Simulation summary

## CsCl-type NiMn, under biaxial strain of +1% in the (001) plane
r2SCAN results
density of states within about 0.2 eV of the Fermi level: 0.514 states/eV per atom
mean Fermi velocity: 4.256 10⁵ m/s
spin polarisation near the Fermi level: -37.45 %
largest spin moment on one atom: 3.891 μB
orbital moment of the most magnetic element: 0.002 μB
energy relative to the unstrained cell: 1.621 meV/atom

## La2Ni3MnSi4 [P-4m2], at the lattice parameters of La2Ni3MnGe4
LDA results
density of states within about 0.2 eV of the Fermi level: 0.631 states/eV per atom
largest spin moment on one atom: 2.668 μB

## Mo2Ru3 [I4/mmm]
OFR2 results
density of states within about 0.2 eV of the Fermi level: 1.206 states/eV per atom

## Fe4GaGe3 [R3]
r2SCAN results
density of states within about 0.2 eV of the Fermi level: 0.618 states/eV per atom
spin polarisation near the Fermi level: -42.80 %
largest spin moment on one atom: 1.934 μB

## CaCuFeGe2 [I-4m2], under biaxial strain of +1.2% in the (001) plane
PBEsol results
remark: not the ground state
density of states within about 0.2 eV of the Fermi level: 0.677 states/eV per atom
spin polarisation near the Fermi level: -31.73 %
largest spin moment on one atom: 2.010 μB
energy relative to the unstrained cell: 1.429 meV/atom
mean in-plane stress, positive in tension: 1.362 GPa

## NbTi2SSe5 [P3m1], under biaxial strain of +3% in the (0001) plane, other dimensions fixed
rev-vdW-DF2 results
remark: doubtful
density of states within about 0.2 eV of the Fermi level: 0.479 states/eV per atom

## FeTi2Si2 [P4/mbm], under biaxial strain of +1.5% in the (100) plane
PBEsol results
density of states within about 0.2 eV of the Fermi level: 0.663 states/eV per atom
spin polarisation near the Fermi level: -17.98 %
largest spin moment on one atom: 0.840 μB
energy relative to the unstrained cell: 4.975 meV/atom
mean in-plane stress, positive in tension: 3.994 GPa

## Ti4NbMoNi2 [P4/mmm]
OFR2 results
density of states within about 0.2 eV of the Fermi level: 0.989 states/eV per atom

## CrMoAs2 [Pmc2_1], external pressure of 12 GPa
PBEsol results
density of states within about 0.2 eV of the Fermi level: 0.763 states/eV per atom

## Fe3CoMn2 [C2/m], under biaxial strain of +1.6% in the (001) plane, other dimensions fixed
PBEsol results
remark: doubtful
density of states within about 0.2 eV of the Fermi level: 1.210 states/eV per atom
spin polarisation near the Fermi level: 3.56 %
largest spin moment on one atom: 1.760 μB
energy relative to the unstrained cell: 7.496 meV/atom
mean in-plane stress, positive in tension: 7.231 GPa

## Ti3MoSi4 [Pm], -1.5% biaxial strain in the (001) plane
PBEsol results
density of states within about 0.2 eV of the Fermi level: 0.567 states/eV per atom
energy relative to the unstrained cell: 6.511 meV/atom
mean in-plane stress, positive in tension: -4.718 GPa

## Ta4Ni [I4/m]
r2SCAN+rVV10 results
density of states within about 0.2 eV of the Fermi level: 1.040 states/eV per atom

## cerium disilicide [I4_1/amd]
LDA results
density of states within about 0.2 eV of the Fermi level: 1.583 states/eV per atom

## Mn4N [Pm-3m], -1.5% biaxial strain in the (110) plane
LDA results
density of states within about 0.2 eV of the Fermi level: 0.905 states/eV per atom
spin polarisation near the Fermi level: 52.26 %
largest spin moment on one atom: 2.513 μB
magnetocrystalline anisotropy (positive for an easy axis): 0.003 meV/atom
magnetocrystalline anisotropy per volume (positive for an easy axis): 0.055 MJ/m³
orbital moment of the most magnetic element: 0.015 μB
measured: Mn4N (Pm-3m): magnetic anisotropy constant = 0.11 MJ/m³ (uniaxial, perpendicular easy axis, 10 nm epitaxial film on SrTiO3); unstrained Mn4N (Pm-3m): ordered moment = 3.9 μB (for Mn, corner site, neutron diffraction)

## BaAuAgGe2 [I-4m2]
LDA+SOC results
density of states within about 0.2 eV of the Fermi level: 0.364 states/eV per atom

## KGeO [I4/mmm], on the lattice of RbGeO
MVS results
density of states within about 0.2 eV of the Fermi level: 0.258 states/eV per atom

## Sc6RuSe2 [P-62m]
LDA results
density of states within about 0.2 eV of the Fermi level: 1.029 states/eV per atom

## Zr3Ti3CoSeS [P-6]
HISS+SOC results
density of states within about 0.2 eV of the Fermi level: 0.372 states/eV per atom

## Zr2Ti2Zn [Cmmm]
HSE06 results
density of states within about 0.2 eV of the Fermi level: 0.774 states/eV per atom

## CrFe4Rh [F-43m], +2.25% biaxial strain in the (001) plane
vdW-DF2 results
remark: doubtful
density of states within about 0.2 eV of the Fermi level: 0.875 states/eV per atom
spin polarisation near the Fermi level: 22.10 %
largest spin moment on one atom: 2.097 μB
magnetocrystalline anisotropy (positive for an easy axis): -0.028 meV/atom
magnetocrystalline anisotropy per volume (positive for an easy axis): -0.373 MJ/m³
orbital moment of the most magnetic element: 0.011 μB

## Hf4MgN2Te [P-6m2]
PBEsol results
density of states within about 0.2 eV of the Fermi level: 0.469 states/eV per atom

## Pt2Cu3Ga2 [R3m], +3% uniaxial deformation along [0001], cell otherwise fixed
WC results
density of states within about 0.2 eV of the Fermi level: 0.417 states/eV per atom

## AgCu2Al [Pm], +1.2% [010] uniaxial strain
r2SCAN results
density of states within about 0.2 eV of the Fermi level: 0.267 states/eV per atom
uniaxial stress, positive in tension: 0.677 GPa

## CuAl2-type AgIn2
PBEsol results
density of states within about 0.2 eV of the Fermi level: 0.391 states/eV per atom